half-Heusler MgAuSn; r2SCAN + Boltzmann transport (remark: this method missed its lab check); electron mean free path at 295 K, as ρλ over the phonon-limited resistivity: 16.3 nm; current-weighted electron mean free path at 295 K: 17.1 nm
vanadium nitride (VN) (space group P-6m2), H at a vacancy trap on the N sublattice, H next to 6 V and 8 N; PBEsol on rescaled r2SCAN geometries (remark: not checked against measurements); binding energy of interstitial H to the vacancy (positive if they attract, without zero-point energy): 0.94 eV; binding energy of interstitial H to the vacancy (positive if they attract, with zero-point energy from r2SCAN): 1.07 eV
methylated amorphous SiO2 (a model of SiOCH), with 2.8 Si-CH3 and 1.4 OH per nm², reaction O-H* + MoCp2H2 → O-MoH(C5H5)2* + H2 (MoCp2H2 = bis(cyclopentadienyl)dihydridomolybdenum), 1.45 nm² cell; HSE06-D3(BJ)//r2SCAN+rVV10 (remark: r2SCAN+rVV10 missed its lab check on barriers; one patch of a glass that a learned potential made; the slab may have a lower form); activation barrier (from the adsorbed state): 2.12 eV; transition-state energy (relative to the separated reactants): 1.11 eV
gas-phase reaction HF + Si(NH2)3 → H + SiF(NH2)3, second reactant: a molecular model of a K centre, which is a threefold Si with an unpaired electron; surface modeled: silicon nitride; ωB97X-D3(BJ); H-F distance (reacting bond in the first reactant): 0.93 Å; H-F Mayer bond order (reacting bond in the first reactant): 0.97
molybdenum monocarbide (MoC) (space group P-6m2), Co diffusion by exchange with a vacancy, on C's site, paired with a vacancy of C; RPBE on r2SCAN geometries (remark: the same calculation in r2SCAN missed its lab check); activation energy of diffusion at a fixed vacancy concentration: 1.59 eV
tin-doped InAs (F-43m) with a dopant concentration of 6.6×10²⁰ atoms/cm³ (3.7% of the indium replaced), periodic array of neutral dopants, at the undoped r2SCAN+rVV10 lattice, no spin-orbit coupling; LAK on r2SCAN geometries (remark: not checked against measurements); shift of the valence band edge on doping (aligned at the host's cores): -0.041 eV; spectral weight kept by the valence band edge: 99 %; share of the valence band edge on Sn: 0.6 %; shift of the conduction band edge on doping (aligned at the host's cores): -0.128 eV; spectral weight kept by the conduction band edge: 94 %; share of the conduction band edge on Sn: 4.8 %
gaseous CoCl2(SMe2)⁻, triplet, anion of: dichloro(dimethyl sulfide)cobalt; ωB97X-D3(BJ); zero-point energy: 2.160 eV
gaseous VS2⁻, anion of: vanadium disulfide; ωB97M-V//ωB97X-D3(BJ); ground-state spin multiplicity: 3
surface reaction Al(CH3)3I(ads) + MoO2I(ads) → Al(CH3)2I(ads) + MoO2(CH3)I(ads) on Mo(110); rev-vdW-DF2 (remark: this method missed its lab check; an adsorbate has partly split; a pose with a barely broken bond is lower; a bond is so stretched that an adsorbate may be little more than its pieces; close to its periodic image, so may depend on the cell's size; the path may rise further; the barrier may be far too high, as the path may not begin at the reactant's lowest pose; only an estimate, as no saddle converged; a reactant or product has no intact minimum); activation barrier from the separately adsorbed reactants: 0.29 eV
InGaZnO4 in a low-density amorphous state at 5.24 g/cm³, Zn atom (neighbours O at 1.90, 1.99 and 2.12 Å; nearest metal In at 2.96 Å; 2.27 Å from the defect) at an O vacancy (charge +1; the missing O was bonded to 1 In and 3 Zn; nearest metals In at 1.9 Å, Zn at 2.3 Å, Zn at 2.3 Å, Zn at 2.5 Å and Ga at 3.8 Å); LAK on r2SCAN geometries (remark: not checked against measurements; a learned potential made the glass; the isotropic part lacks core polarization; this form is never the stable one in HSE06); isotropic ⁶⁷Zn hyperfine coupling: 86.0 MHz; principal ⁶⁷Zn hyperfine value (smallest in size): 80.0 MHz; principal ⁶⁷Zn hyperfine value (middle in size): 82.0 MHz; principal ⁶⁷Zn hyperfine value (largest in size): 95.0 MHz
La_Ta in a-Ta36Si14N50, mean over sites; DFT-r2SCAN (remark: a learned potential made the glass); Bader charge of La: 1.66 e; Bader volume of La: 17.9 Å³; magnetic moment of La: 0.0 μB; distance from La to its nearest atom: 2.33 Å
surface reaction CCHCC_ads → CCHC_ads + C_ads over Rh(211); harmonic transition-state theory on r2SCAN+rVV10//rev-vdW-DF2 (remark: the same calculation in rev-vdW-DF2 missed its lab check on barriers; the slab's lower magnetic state isn't used); log10 of the forward rate constant in s⁻¹ (200 °C): 3.6; log10 of the forward rate constant in s⁻¹ (300 °C): 5.3; log10 of the forward rate constant in s⁻¹ (400 °C): 6.5; log10 of the backward rate constant in s⁻¹ (300 °C, per site at unit coverages): -1.3
4H-silicon carbide, Au_i, in its lowest form at each charge; DFT-r2SCAN (remark: not checked against measurements); lowest principal value of the elastic dipole (positive if it expands the crystal) (charge -1, Fermi level at the valence band top): 24.6 eV; middle principal value of the elastic dipole (positive if it expands the crystal) (charge -1, Fermi level at the valence band top): 25.4 eV; highest principal value of the elastic dipole (positive if it expands the crystal) (charge -1, Fermi level at the valence band top): 40.7 eV
a-HfO2 surface, F surface density 6.7 nm⁻², etch step *HfF4 + *O + HF(g) + H2O(g) → *HfF4-F + *O-H + H2O(g) (HF splitting its H-F bond over HfF4 and O, with H2O as the proton's relay), at a site where one Hf atom starts bonded to O at 1.96, O at 2.03, O at 2.03, F at 2.16, F at 2.18, F at 2.25, F at 2.43 Å, 1.19 nm² cell; r2SCAN+rVV10 (remark: not checked against measurements; a barrierless path may exist; a higher saddle may lie on the way; one patch of a glass that a learned potential made; one site of one small amorphous model; the saddle covers only a later part of the step; the surface is metastable, as it has a lower form); activation barrier (from the adsorbed state): 0.29 eV; transition-state energy (relative to the separated reactants): -1.80 eV
H-passivated Si(100)-(2×1), each dimer atom bonded to one H, reaction Si-H* + GaMe3 → Si-GaMe2* + CH4 (ligand exchange on a hydrogen-ended surface), 1.18 nm² cell; ωB97M-V//r2SCAN+rVV10 (remark: not checked against measurements); adsorption energy before reaction (negative if bound): -0.48 eV; reaction energy (from the separated reactants to the separated products): -0.88 eV; reaction energy (from the separated reactants to the adsorbed products, before desorption): -1.08 eV; desorption energy of the gaseous product: 0.20 eV
H/GaN(000-1), reaction Al(CH3)3(g) + H* → Al(CH3)2* + CH4(g) (exchange with a surface group; the molecule's C atom bonds to the surface group's H atom, and the rest of the molecule stays on the surface) at a surface N atom, H on three top atoms in four, 1.05 nm² cell; r2SCAN+rVV10; C-H distance at the transition state (a bond that the reaction forms): 1.28 Å; Al-C distance at the transition state (a bond that the reaction breaks): 2.29 Å; N-H distance at the transition state (a bond that the reaction breaks): 1.52 Å; lower bound on the transition state's imaginary frequency: 943 cm-1
clean W(110) surface, reaction Hf(NEtMe)4 → C12H31HfN4* + H* (by C-H scission; Hf(NEtMe)4 = tetrakis(ethylmethylamido)hafnium) at a full inhibitor layer of butylphosphonic acid (bound by BuPO3H2 → PC4H10O3* + ½ H2; 5.4 per nm²), 1.48 nm² cell, gas at 10 Pa; transition-state theory on optB88-vdW//r2SCAN+rVV10 (remark: not checked against measurements; from a constrained structure, not a true saddle; the final products' energy is unknown; with estimated vibrations); log10 of the net rate per site in s⁻¹, ignoring competing reactions (150 °C): -91.9; log10 of the net rate per site in s⁻¹, ignoring competing reactions (250 °C): -75.8; log10 of the net rate per site in s⁻¹, ignoring competing reactions (350 °C): -64.7
[Cu(CH3O3S)(H2O)5]+ in aqueous media, octahedral, doublet, ligand bound by 1 sulfuryl O; ligand, in any protonation state: methanesulfonate; ωB97M-V/SMD//B3LYP-D4 with no outer waters; Wiberg bond order from Cu to the ligand's sulfuryl O: 0.20; lowest Wiberg bond order from Cu to water: 0.07; highest Wiberg bond order from Cu to water: 0.19
gaseous GaFCl⁺, singlet, cation of: chlorofluorogallium; ωB97X-D3(BJ); zero-point energy: 0.103 eV
gas-phase dissociation BMe2(NMe3) → BMe2 + NMe3; CCSD(T)//ωB97X-D3(BJ) (remark: not checked against measurements); bond dissociation energy at 0 K: 1.13 eV
CH3C(C)C(CH)CH3(a) → CH3C(C)CCH3(a) + CH(a) on the ruthenium (0001) surface; rev-vdW-DF2 (remark: not checked against measurements); reaction energy (each species adsorbed separately): 0.05 eV
SiO2/Si0.5Ge0.5(001) strained to Si, Si dangling bond (backed by one Ge, one O and one Si) (charge +1; 1.0 Å into the Si0.5Ge0.5 from the interface; nearest its centre are Si at 0.0 Å, O at 1.6 Å and Si at 2.3 Å) in a stack; PBEsol on HSE06 geometries (remark: atoms' shifts narrowly missed their lab check; one small model of the interface; the alloy is an ordered stand-in); initial-state Si 2p binding-energy shift caused by the defect (one atom 3.5 Å from the defect's centre): 0.38 eV; initial-state Ge 2p binding-energy shift caused by the defect (one atom 3.6 Å from the defect's centre): 0.43 eV; initial-state O 1s binding-energy shift caused by the defect (one atom 3.8 Å from the defect's centre): 0.47 eV; initial-state Ge 2p binding-energy shift caused by the defect (one atom 3.8 Å from the defect's centre): 0.30 eV; initial-state Si 2p binding-energy shift caused by the defect (one atom 3.8 Å from the defect's centre, the lower in value of 2 sorts there): 0.34 eV; initial-state Si 2p binding-energy shift caused by the defect (one atom 3.8 Å from the defect's centre, the higher in value of 2 sorts there): 0.40 eV
unsupported (101) nanosheet comprising 8 cationic layers of orthorhombic Pca21-ZrO2, polar axis c, with 1 × (F⁻ added on the positive face and H⁺ added on the negative face) per 37 Å² cell; r2SCAN+rVV10 (remark: not checked against measurements; sensitive to the arrangement of H; the k-mesh can miss a band edge); electron affinity (from the bulk band edge, polarization's positive face): 2.47 eV; electron affinity (from the bulk band edge, polarization's negative face): 1.81 eV
H atom loss from gaseous GeH2(CO) to form GeH(CO); ωB97M-V//ωB97X-D3(BJ) (remark: not checked against measurements); bond dissociation energy at 0 K: 2.74 eV
interstitial hydrogen in amorphous indium gallium zinc oxide (In:Ga:Zn = 1:1:2), charge -1, as a hydroxyl whose O is bonded to Ga at 1.88 Å, In at 2.15 Å, with the next O 2.61 Å from H; DFT-r2SCAN (remark: a learned potential made the glass; this method's wavenumbers just missed their lab check); harmonic O-H stretch wavenumber: 3740 cm-1; O-H bond length: 0.966 Å; Bader charge of H: 0.59 e
Na–Rh pair (neutral atoms, isolated), lowest electronic state found, relative to the separate atoms; scalar-relativistic ωB97M-V (remark: not checked against measurements); interaction energy (1.8 Å apart): 1.878 eV; interaction energy (2 Å apart): 0.277 eV; interaction energy (2.2 Å apart): -0.696 eV; interaction energy (2.4 Å apart): -1.190 eV
gas-phase dissociation ZnMeBr⁺ → ZnMe⁺ + Br; ωB97M-V//ωB97X-D3(BJ) (remark: not checked against measurements); dissociation energy at 0 K: 1.18 eV
polar orthorhombic (Pca21) Hf0.5Zr0.5O2 with La on 6.25% of the cation sites, compensating vacancies on 1.56% of the O sites and uncompensated vacancies on 3.12% of the O sites, stress-free, one quasi-random Hf15Zr15La2O61 cell, single domain, axis 1 the long one and 3 along the polarization as counted from fluorite; DFT-r2SCAN (remark: not checked against measurements); piezoelectric constant e33: -1.52 C/m²; piezoelectric constant e31: -1.61 C/m²; piezoelectric constant e32: -1.63 C/m²; piezoelectric constant e15: -0.33 C/m²; piezoelectric constant e24: 0.53 C/m²
the aqueous conversion of [CeF2(H2O)6]⁺ (dodecahedral, doublet) to [CeF2(H2O)4]⁺ (octahedral, doublet), balanced by liquid water; r2SCAN-D4/SMD//B3LYP-D4 with no outer waters (remark: not checked against measurements; Ce's f orbital was held fixed, which can move it by several kJ/mol); standard Gibbs energy change at 25 °C: 2.3 kJ/mol
lithium niobate (LiNbO3) (space group R3c), LiNbO3-type structure, in uniaxial strain normal to (0001), lateral lattice held; DFT-r2SCAN (remark: past the first instability in r2SCAN); true tensile stress (at 12% tensile strain): 21.1 GPa; true tensile stress (at 15% tensile strain): 23.9 GPa; true tensile stress (at 16.5% tensile strain): 24.5 GPa; true tensile stress (at 18% tensile strain): 24.4 GPa; true tensile stress (at 21% tensile strain): 23.9 GPa
dissociative electron capture by gaseous GaH2Br to give GaH2⁻ and atomic bromine; r2SCAN-D4//ωB97X-D3(BJ) (remark: not checked against measurements); thermochemical threshold energy at 0 K: 2.88 eV
Au_Ru in a-Ru50Ta50, mean over sites; DFT-r2SCAN (remark: this method missed its lab check; a learned potential made the glass; only 1 site gave a value; sites were chosen for an easy hop of the host's atom); activation energy of the vacancy hop relative to Ru's own (barrier difference less binding): -0.56 eV